First-principles data

DFT (PBEsol) predicts that a neutral Va_{Te} center (site 5 of 5) in CsGaTe2 (space group C2/c) (32-atom cell) has a calculated maximum gap around the Fermi energy of 1.054 eV and a calculated highest occupied to lowest unoccupied eigenvalue gap of 1.054 eV.
DFT (PBEsol) gives a Cu3Au-type LiAu3(111) slab (9.2 Å film) an average nearest-neighbor distance of 2.797 Å, a film thickness measured between the outermost atomic centers of 7.303 Å and a shortest interatomic distance of 2.774 Å.
PET-OMat-S (machine-learned potential) predicts that a neutral In_{i} center in In2BAs3 (space group P3m1) (under +3% of biaxial strain in the (0001) plane (on the ordered crystal's own axes), 24-atom cell, from the pure elements) has a formation energy of 0.91 eV.
DFT (PBEsol) gives Cd substituting for In (next to 4 P) in In2B2AsP3 (space group Pm) (12.5% Cd) a calculated highest occupied to lowest unoccupied eigenvalue gap of 0.000 eV.
SevenNet-l3i5+D3(BJ) (machine-learned potential) gives a Bi_{Se} center in ordered MoSe0.5Te1.5 (space group P3m1) (1 in 4) a ΔE_sub of 1.57 eV.
DFT (PBE) predicts that a Heusler Ni2MnSn(110) slab (6.4 Å film) has a net magnetic moment μ of 1.12 μB per atom.
SevenNet-l3i5 (machine-learned potential) predicts that ScIn3Si4O14 (space group C2) has a volume of 12.3 A^3/atom.
rev-vdW-DF2 gives a 2D form of ordered Sn0.5Ge0.5Se0.25Te0.75 (space group Pm) (2 layers) (remark: doubtful) an IP of 3.92 eV.
DFT-LDA gives SnCdSeTe (space group R3m) a D(E) averaged from about 0.4 eV below to about 0.4 eV above E_F of 0.193 states/eV per atom.
DFT (PBE) gives a N_{O} center (site 3 of 3) in ordered Mg0.4Zn0.6O (space group Imm2) (10% N) (remark: doubtful) a M_tot per cell of 1 μB and a maximum site-projected spin moment of 0.489 μB.
DFT (PBEsol) predicts that a SnO2(0001) slab (space group P3_221) (10.4 Å film) has an E_vac − E_CBM of 5.59 eV. Experiment gives SnO2 (P42/mnm) an electron affinity of 4.8 eV.
DFT-LDA predicts that a sheet of 2H-VTe2 (space group P63/mmc) (4 layers) has a net magnetic moment μ of 0.28 μB per atom.
rev-vdW-DF2 predicts that a Cu_{Pd} center in PtPdSe4 (space group P2_1/c) (1 in 4) (remark: doubtful) has a c of 7.381 Å and an average nearest-neighbor distance at the 4-coordinate dopant site of 2.490 Å.
PBE+D3 gives an AuInSn(0001) slab (space group R-3m) (15.3 Å film) a D(E) averaged from about 0.2 eV below to about 0.2 eV above E_F of 0.417 states/eV per atom.
MACE-MPA-0+D3(BJ) (machine-learned potential) predicts that ordered W0.5Mo0.5SSe (space group Pm) (remark: without LO-TO splitting) has a highest-frequency Γ mode without LO–TO splitting of 415 cm⁻¹.
RPBE predicts that a fcc Co(111) slab (10.0 Å film) has a vacuum work function of 3.72 eV. In experiments on Co (fcc, Fm-3m), the work function is 5 eV.